Computed values

When the (100) surface of SrPd2ZnAl (I-4m2) (6.3 Å film) is calculated with DFT-HSE06, the work function is 3.65 eV.
We ran HSE06+D3(BJ) on a sheet of TaTe2 (R3m) (2 layers) and found that its work function is 5.09 eV.
We ran DFT-r2SCAN on the (110) surface of VHf4N4 (I4/m, no. 87) (9.8 Å thick film) and found that its work function is 2.83 eV.
When the (110) surface of In2PdSc (C2/m, no. 12) (4.5 Å thick film) is calculated with DFT-r2SCAN, the work function is 4.02 eV.
When the (0001) surface of Mg3Ag2Ga4Al2 (P-3m1) (12.2 Å film) is calculated with BEEF-vdW (remark: doubtful), the work function is 4.25 eV.
We ran DFT-PBEsol on the (11-20) surface of Pd2In3 (P-3m1) (9.1 Å film) and found that its work function is 4.45 eV.
When the (110) surface of MoPt5Cu4 (P4/mmm) (7.8 Å film) is calculated with vdW-DF2, the work function is 5.44 eV.
We ran DFT-r2SCAN on the (11-20) surface of Co6PdNi (P3m1) (5.0 Å film) and found that its work function is 4.53 eV.
When the (101) surface of Ru2LaSb2 (I4/mmm, no. 139) (4.1 Å thick film) is calculated with N12, the work function is 4.08 eV.
When the (001) surface of Ta6Mo5Co (Immm) (20.2 Å film) is calculated with WC, the work function is 4.46 eV.
When the (001) surface of Nb2Ti3C4 (C2/m, no. 12) (19.6 Å thick film) is calculated with r²SCAN+SOC, the work function is 3.42 eV.
We ran SOGGA on the (101) surface of Hf4NiAl (P4/mcc) (6.1 Å film) and found that its work function is 3.81 eV.